First-principles data

Q: What does DD-r2SCAN give for an aluminum-on-yttrium substitution in cubic Y2O3 [Ia-3] (on the Y site with 6 O neighbours at a mean 2.28 Å, net spin 0 μB at charge 0 and 1 μB at charge -1) (remark: such values missed their lab check)?
A: The E_abs for electron photoemission to the conduction band from q = -1 (vertical) is 2.13 eV.

Q: What does HSE06 ΔSCF on r2SCAN+rVV10 geometries give for a Cl atom (in ClF2; bonded to 2 F, and to O of the surface) of reacted ClF3 (split into ClF2 (on O) and F (on Hf)) on fluorine-terminated m-HfO2(001) with a bridging F density of 7.6 nm⁻² (coverage 0.95 per nm²) (remark: its lab check passed, but had no case like this; one of several forms of this termination; the surface is metastable, as it has a lower form; other products may be lower; less sure, as electrons probably drifted into a level that the hole pulls down)?
A: The Cl 2p3/2 binding energy (referenced to the vacuum level of the adsorbate-free surface, calibrated to one measured line) is 210.72 eV.

Task: estimate the GGA-PBEsol result for the band of the Si-O stretch of O bonded to Mo and Si (mixed with the Mo-O stretch of O bonded to Mo and Si; one mode per cell) at the reacting site after the step O-MoCl4* + BEt3 → O-MoEtCl3* + BEt2Cl (earlier: MoCl5 binds at O-H and loses Cl as HCl) on Q³ α-cristobalite SiO2(101) surface (4.9 SiOH nm⁻²) (1.6 nm² cell) (remark: not checked against measurements; the product may have lower forms).
Answer: absolute IR intensity A per cell (E-field perpendicular to the surface) 490 km/mol

Q: What does r²SCAN give for an isolated [110] wire in vacuum, 1.94 nm in diameter, of AlNi [Pm-3m] (102 atoms per repeat, as Al51Ni51)?
A: The N(E_F) is 0.475 states/(eV atom).

Q: What does r2SCAN with half a core hole give for an O atom (neighbours In at 2.08 Å (which has 5 O), In at 2.18 Å (5 O), In at 2.24 Å (6 O), In at 2.53 Å (6 O); 1.98 Å from the defect) at an O vacancy (charge +2; the missing O was bonded to 3 In; nearest metals In at 2.0 Å, In at 2.0 Å, In at 2.2 Å, In at 3.4 Å and In at 3.4 Å) in a-InZnO (In:Zn = 2:1) (remark: such values missed their lab check; a learned potential made the glass)?
A: The oxygen K-edge absorption threshold shift ΔE relative to the same atom in the absence of the defect is 0.07 eV and the O K-edge absorption centroid shift relative to the same atom without the defect is -0.45 eV.

Task: estimate the r2SCAN molecular dynamics result for one impact of a neutral 25 eV Cl atom on Si(100)-(2×1), with one Br on each dimer atom (incident along the normal, aimed at a point 0.1 Å from the highest Si atom, on a line that passes 0.77 Å from Br 2.1 Å above the top and 0.10 Å from Si at the top, slab at 0 K) (remark: one trajectory, not a mean).
Answer: maximum depth d_max of Cl below the topmost host atom (negative above it) -2.85 Å, minimum over time of the distance from the projectile to the nearest Br atom 1.50 Å, minimum over time of the distance from the projectile to the nearest Si atom 3.02 Å, max. recoil KE of any Si slab atom 1.10 eV and max. recoil KE of any Br slab atom 12.75 eV

Task: estimate the r2SCAN+rVV10//rev-vdW-DF2 result for SiH2Cl2(ads) → SiH2Cl(ads) + Cl(ads) on Si-terminated IrSi(011), axes b < a < c, at an Ir precoverage of 19.1 nm⁻² (1.57 nm² cell) (remark: not checked against measurements; the surface itself rearranges; it may split as it lands; an adsorbed state may be short-lived).
Answer: reaction energy relative to isolated adsorbed species, without coadsorbate interactions -1.34 eV

Task: estimate the r2SCAN+rVV10 result for the reaction O-Ta(NtBu)(NEt2)2* + H2O → O-Ta(NtBu)(NEt2)(OH)* + HNEt2 (co-reactant's ligand exchange; following O-H* + Ta(NtBu)(NEt2)3 → O-Ta(NtBu)(NEt2)2* + HNEt2; the grafted Ta is bonded to one O of the surface) on a-Ta2O5 surface, OH coverage 4.7 nm⁻² (1.27 nm² cell) (remark: one patch of a glass that a learned potential made; the starting surface has a lower form).
Answer: Bader partial charge of the reacting tantalum atom at the transition state 2.61 e, Bader partial charge of the reacting nitrogen atom at the transition state -1.24 e, Bader partial charge of the reacting oxygen atom at the transition state -1.30 e and Bader partial charge of the reacting hydrogen atom at the transition state 0.57 e